Calculations on GdBiSe3 [R3m, No. 160] with DFT-HSE06 yield a calculated band gap of 1.59 eV.
With r²SCAN+U, we obtain for KU(BO3)2 [R-3, No. 148] a calculated band gap of 2.44 eV.
With DFT-HSE06, we obtain for C3H10Cl2N2O4 [P-1, No. 2] a calculated band gap of 7.55 eV.
With r²SCAN+rVV10, we obtain for RbGdCuTe3 [Cmcm, No. 63] a calculated band gap of 0.00 eV.